When the reaction H2O* → OH* + H* on Rh(111) precovered with 7.0 Cl per nm² (1.01 nm² cell) is calculated with harmonic transition-state theory on r2SCAN+rVV10//rev-vdW-DF2 (remark: the same calculation in rev-vdW-DF2 missed its lab check on clean surfaces' barriers; the slab's lower magnetic state isn't used), the log10 of the forward rate constant in s⁻¹ (200 °C) is -1.8, the log10 of the forward rate constant in s⁻¹ (300 °C) is 0.9, the log10 of the forward rate constant in s⁻¹ (400 °C) is 2.8, the log10 of the backward rate constant in s⁻¹ (300 °C, per site at unit coverages) is 8.8 and the log10 of the reaction probability per collision from the gas (300 °C, if the layer doesn't block it) is -9.7.
When H–N bond scission of NH* to H* + N* over the Al termination of Al3Ti(110) is calculated with RPBE//rev-vdW-DF2 (remark: not checked against measurements), the reaction energy (each species adsorbed separately) is 0.56 eV.